Computed values

Compound; Case; Functional; Remark; Result
OH-terminated monoclinic HfO2(-111) (2.3 terminal and 2.3 bridging OH nm⁻²); "reaction O-H* + Hf(NMe2)4 → O-Hf(NMe2)3* + HNMe2 (Hf(NMe2)4 = tetrakis(dimethylamido)hafnium) at a full inhibitor layer of (dimethylamino)trimethylsilane (bound by SiMe3(NMe2) + H* → SiC3H9* + C2H7N; 3.1 per nm²), less one molecule per cell,, simulation cell cross-section 1.31 nm²"; optB88-vdW//r2SCAN+rVV10; "not checked against measurements; a surface atom is drawn up, over an unknown barrier; the reference layer relaxed to a lower form"; reaction energy with the products still adsorbed, referenced to the separated reactants -0.22 eV
bare TiN(100); "reaction MoCl5 → MoCl4* + Cl* at a full inhibitor layer of 1,2-ethanedithiol (bound by ethanedithiol → C2H5S2* + ½ H2; 3.4 per nm²), 1.78 nm² cell"; optB88-vdW//r2SCAN+rVV10; "not checked against measurements; other bonds change too; the inhibitors move aside, over an unknown barrier; the reference layer relaxed to a lower form"; reaction energy with the products still adsorbed, referenced to the separated reactants -2.52 eV
α-cristobalite SiO2(101) with 4.9 NH2 per nm²; reaction N-H* + RuCp2 → N-Ru(C5H5)* + CpH (RuCp2 = bis(cyclopentadienyl)ruthenium), 1.63 nm² cell; optB88-vdW//r2SCAN+rVV10; "not checked against measurements; the slab has a lower form; the surface is metastable, as it has a lower form"; "reaction energy with the products still adsorbed, referenced to the separated reactants 0.78 eV; ΔE, separated reactants → separated products 1.99 eV; product desorption energy 1.22 eV"
clean Ru(0001); reaction Hf(MeCp)2Me2 → Hf(MeCp)2Me* + Me* (Hf(MeCp)2Me2 = dimethylbis(methylcyclopentadienyl)hafnium), simulation cell cross-section 1.57 nm²; RPBE//r2SCAN+rVV10; "not checked against measurements; other bonds change too"; ΔE_rxn (separated reactants → adsorbed products, surface annealed) -0.40 eV
bare W(110); "reaction Ta(NMe2)5 → Ta(NMe2)4* + NMe2* (Ta(NMe2)5 = pentakis(dimethylamido)tantalum) at a full inhibitor layer of aniline (bound by aniline → C6H6N* + ½ H2; 2.7 per nm²), less one molecule per cell,, 1.48 nm² cell"; rev-vdW-DF2//r2SCAN+rVV10; "not checked against measurements; a product has no bond to the surface, and might desorb"; reaction energy with the products still adsorbed, referenced to the separated reactants -0.13 eV
amorphous MoO3 with 4.1 × 10¹⁴ OH/cm² (model of Mo native oxide); "reaction Hf(NMe2)4 → Hf(NMe2)3* + NMe2* (Hf(NMe2)4 = tetrakis(dimethylamido)hafnium) at a full inhibitor layer of bis(dimethylamino)dimethylsilane (bound by SiMe2(NMe2)2 + H* → SiC4H12N* + C2H7N; 2.0 per nm²), less one molecule per cell,, simulation cell cross-section 1.46 nm²"; r2SCAN+rVV10; "not checked against measurements; in the adsorbed product the ligand only bridges to the surface; one patch of a glass that a learned potential made"; reaction energy with the products still adsorbed, referenced to the separated reactants -1.83 eV
clean Cu(111); "reaction Ru(tmm)(CO)3 → Ru(tmm)(CO)2* + CO* (Ru(tmm)(CO)3 = tricarbonyl(trimethylenemethane)ruthenium) at a full inhibitor layer of p-toluidine (bound by toluidine → C7H8N* + ½ H2; 4.0 per nm²), simulation cell cross-section 1.48 nm²"; optB88-vdW//r2SCAN+rVV10; "not checked against measurements; a surface atom is drawn up, over an unknown barrier; the inhibitors move aside, over an unknown barrier"; reaction energy with the products still adsorbed, referenced to the separated reactants 0.91 eV
clean Co(0001); "reaction Ru(tmm)(CO)3 → C7H5O3Ru* + H* (by C-H scission; Ru(tmm)(CO)3 = tricarbonyl(trimethylenemethane)ruthenium) at a full inhibitor layer of trimethoxy(propyl)silane (bound by Si(nPr)(OMe)3 → SiC6H15O3* + ½ H2; 1.4 per nm²), simulation cell cross-section 1.47 nm²"; r2SCAN+rVV10; "not checked against measurements; the inhibitors move aside, over an unknown barrier"; reaction energy with the products still adsorbed, referenced to the separated reactants -2.21 eV
OH-terminated disordered RuO2 layer on Ru(0001) at 3.8 OH/nm², modelling native ruthenium oxide; "reaction hexyne → C6H10* (in which the surface's O-H bond parts; hexyne = 3-hexyne), simulation cell cross-section 1.57 nm²"; r2SCAN+rVV10; "not checked against measurements; one patch of a glass that a learned potential made"; reaction energy with the products still adsorbed, referenced to the separated reactants -3.33 eV